Calculated properties

We ran r²SCAN molecular dynamics on the recoil ejection of Al from the surface of bare Al(111) slab (kick 25° from the outward normal at a random open azimuth to the Al atom, which has 9 Al-Al bonds to the surface and is outermost, 0.83 nm² cell at 0 K, one trajectory after a recoil of 5.38 eV) and found that its greatest force pulling the Al back is 1.18 eV/Å, its rise of the Al at the greatest force is 2.96 Å, its angle of its flight from the normal (as the Al comes clear) is 51 degrees, its kinetic energy of its lateral motion (as the Al comes clear) is 0.63 eV, its kinetic energy of the slab (as the Al comes clear) is 0.12 eV and its largest displacement in the slab (as the Al comes clear) is 0.51 Å. We ran r²SCAN molecular dynamics on the recoil ejection of Al from the surface of bare α-Al2O3(0001) (Al sitting 1.01 Å below the top atom, 6-fold coordinated to substrate O, one run after a 25.2 eV kick straight out along the normal, lateral cell area 1.37 nm², 0 K) and found that its greatest force pulling the Al back is 6.95 eV/Å, its rise of the Al at the greatest force is 2.24 Å, its angle of its flight from the normal (as the Al comes clear) is 0 degrees, its kinetic energy of its lateral motion (as the Al comes clear) is 0.00 eV, its kinetic energy of the slab (as the Al comes clear) is 2.35 eV and its largest displacement in the slab (as the Al comes clear) is 1.83 Å.